First-principles data

Crystal, Symmetry, Case, Theory, Remark, Result
scandium nickel gallium germanide (Sc2Ni4GaGe3), #115, "substitutional Sn impurity at the Ga site, substitution level 1/4", rVV10, doubtful: it includes the strain energy of another functional's geometry, substitution energy E_sub 0.83 eV
Si2CGe, #25, "neutral Ge vacancy (site 3 of 3), calculated in a cell of 48 atoms", r2SCAN meta-GGA, -, density of states within about 0.4 eV of the Fermi energy 0.113 states/eV per atom
aluminum vanadium oxide (AlVO4), #63, "(110) surface plane, d_slab = 13.6 Å", r2SCAN meta-GGA, -, calculated energy band gap 1.53 eV
titanium carbide (Ti2C), -, "film with its surfaces parallel to the (100) planes, approximately 10 Å thick, with Cr on the outermost Ti sites", HSE06 hybrid DFT, -, net spin moment 0.47 Bohr magnetons per atom
intermetallic BaSrAu4, #191, "(11-20) surface plane, d_slab = 7.1 Å", r2SCAN meta-GGA, -, mean NN distance 2.931 angstrom; film thickness (nucleus to nucleus) 4.714 angstrom; separation of the closest pair of atoms 2.748 angstrom
BaSnNb2O8, P-1, "neutral O vacancy (site 1 of 3), 36-atom cell, from the pure elements", BLYP, doubtful: it includes the strain energy of another functional's geometry, E_f 3.60 eV
intermetallic CoCu2Al4, #12, "(001) surface plane, d_slab = 8.0 Å", BEEF-vdW, -, density of states within about 0.2 eV of the Fermi energy 0.504 states/eV per atom
CsIBr2, #166, "(11-20) surface plane, d_slab = 6.4 Å", WC, doubtful: it includes the strain energy of another functional's geometry, surface energy γ 0.04 J/m^2
intermetallic La2Rh2In, #64, -, r2SCAN meta-GGA, -, density 8.342 g/cm^3; mean NN distance 2.769 angstrom; a-axis length 6.102 angstrom; length of lattice vector b 10.76 angstrom; c 7.259 angstrom; In–neighbour distance averaged over the 4 closest atoms 2.714 angstrom
gunningite (H2ZnSO5), -, -, HSE06 hybrid DFT, -, a-axis length 6.808 angstrom; length of lattice vector b 7.806 angstrom; c 7.569 angstrom
scandium nickel gallium silicide (Sc4Ni4GaSi3), #10, -, r2SCAN meta-GGA, -, mean atomic volume 14.2 Å3/atom
intermetallic Pd2AuCuSn4, #164, "(11-20) surface plane, d_slab = 10.3 Å", DFT-LDA, doubtful: it includes the strain energy of another functional's geometry, surface energy γ 1.22 J/m^2